Computed values

With r²SCAN, we obtain for orthorhombic ZnSb (Pbca) a net spin moment of 0.00 μB per atom.
Calculations on TiPd5Cd2 (I4/mmm) with r²SCAN yield a net spin moment of 0.00 μB per atom.
Calculations on Ni3HgInS2 (R-3m) with r²SCAN yield a net spin moment of 0.00 μB per atom.
With r2SCAN+rVV10, we obtain for Hg2BO3 (C2/m) a net spin moment of 0.00 μB per atom.
Calculations on ordered Rb0.5Li0.5Cl (P4/nmm) with r2SCAN+rVV10 yield a net spin moment of 0.00 μB per atom.
Calculations on Nb4Hg (I4/mmm) with optB86b-vdW yield a net spin moment of 0.00 μB per atom.
With r²SCAN, we obtain for Sc3CoAl3Ge2 (P-62m) a net spin moment of 0.00 μB per atom.
With r²SCAN, we obtain for Hf2ZrSnN (Cmcm) a net spin moment of 0.00 μB per atom.
Calculations on Na3N (Pm-3m) with r²SCAN yield a net spin moment of 0.00 μB per atom.
Calculations on AgRhS2 (Fd-3m) with r²SCAN yield a net spin moment of 0.00 μB per atom.
Calculations on U3Ir (C2) with r²SCAN (remark: the magnetic order is undecided) yield a net spin moment of 0.00 μB per atom.
With r2SCAN+rVV10, we obtain for LiInTeI2 (Pmmn) a net spin moment of 0.00 μB per atom.